Q: What does PET-OMat-S (machine-learned potential) give for BaCaVO4 (I4mm, no. 107) (biaxial ε_∥ = +3%, (100) plane)?
A: The volume is 15.2 Å³ per atom.

Q: What does DFT-PBEsol give for TiV2NbO8 (Cmm2, no. 35) (applied [001]–[100] shear of +3%)?
A: The magnetic moment is 0.25 μB per atom.

Q: What does DFT-r2SCAN give for PbTiS3 (Pm-3m)?
A: The density is 5.409 g/cm³, the mean distance to the nearest neighbour is 2.577 Å, the lattice constant a is 4.760 Å and the mean distance from the Ti site to its 6 nearest neighbours is 2.380 Å.
Experimentally, PbTiS3 (tetragonal) has a density of 5.74 g/cm³ (calculated from X-ray cell).

Task: estimate the PBE+D3(BJ) result for SbB5P6 (Cm) (remark: doubtful: it includes the strain energy of another functional's geometry).
Answer: formation energy -0.13 eV per atom

Task: estimate the DFT-PBE result for NdNi6Sn6 (Cmcm).
Answer: formation energy -0.29 eV per atom

Task: estimate the revPBE result for ordered Sc0.5Al0.5N (P3m1, no. 156).
Answer: computed smallest direct gap 3.237 eV

Task: estimate the DFT-PBEsol result for LaScO3 (P3m1, no. 156) (remark: doubtful: it includes the strain energy of another functional's geometry).
Answer: formation energy -3.38 eV per atom

Q: What does DFT (LDA) give for SbMnO3 (P6_3/mmc, no. 194)?
A: The density of states within about 0.2 eV of the Fermi level is 0.186 states/eV per atom, the spin polarisation near the Fermi level is 37.15 % and the largest spin moment on one atom is 3.039 μB.

Q: What does PBE+D3(BJ) give for Al4TeSeS2 (P3m1, no. 156) (keeping the Ga4TeSeS2 lattice)?
A: The elastic constant C33 is 43.37 GPa and the elastic constant C44 is 12.74 GPa.

Task: estimate the PBE+D3(BJ) result for H2TaVS6 (R3, no. 146).
Answer: volume 15.1 Å³ per atom

Task: estimate the PET-OMat-S (machine-learned potential) result for Al2PBi (P3m1, no. 156).
Answer: lowest optical phonon at the zone centre (negative if imaginary) 26.78 cm⁻¹

Q: What does RPBE give for Sc2MoN2O2 (P-6m2, no. 187)?
A: The density of states within about 0.2 eV of the Fermi level is 0.395 states/eV per atom.

Q: What does PET-MAD-S 1.6 (machine-learned potential) give for InBNP (Cm, no. 8)?
A: The formation energy is 0.04 eV per atom.

Q: What does HSE06@PBE give for InS (C2/m, no. 12)?
A: The computed band gap is 1.43 eV.
As measured, InS (orthorhombic, Pnnm) has a band gap of 1.9 eV.

Task: estimate the DFT-PBEsol result for ordered Hf0.2Zr0.8O2 (I4/mmm, no. 139).
Answer: volume 10.8 Å³ per atom

Q: What does DFT-PBE give for hexagonal close-packed Os?
A: The density of states within about 0.2 eV of the Fermi level is 0.614 states/eV per atom and the mean Fermi velocity is 7.735 10⁵ m/s.

Task: estimate the DFT-PBE result for trigonal Te (P3_121, no. 152) (biaxial ε_∥ = -0.5%, (0001) plane).
Answer: lowest optical phonon at the zone centre (negative if imaginary) 81.81 cm⁻¹

Task: estimate the GW (G0W0@PBE) result for LiBiI4 (C2/m, no. 12).
Answer: computed smallest direct gap 3.069 eV

Q: What does SevenNet-0 (machine-learned potential) give for ordered Mg0.75Zn0.25Se (Pm-3m, no. 221)?
A: The bulk modulus is 68 GPa.

Task: estimate the DFT-PBE result for AgCu5Sn2 (Pm, no. 6) (uniaxial [001] strain of +0.8%).
Answer: volume 15.6 Å³ per atom

Task: estimate the DFT-PBEsol result for PtNi5 (Pmmm, no. 47) (uniaxial [001] strain of -2%).
Answer: magnetic moment 0.61 μB per atom

Task: estimate the DFT-PBEsol result for MnCoSi (P6_3/mmc, no. 194).
Answer: density of states within about 0.2 eV of the Fermi level 0.791 states/eV per atom, spin polarisation near the Fermi level -22.68 % and largest spin moment on one atom 2.066 μB
Measurements on MnCoSi (TiNiSi type, Pnma) find an ordered moment of 2.6 μB (for Mn).

Task: estimate the DFT (LDA) result for CrW (Cmmm, no. 65).
Answer: volume 13.3 Å³ per atom

Q: What does DFT (LDA) give for Cd4SSeTe2 (P3m1)?
A: The formation energy is -0.42 eV per atom.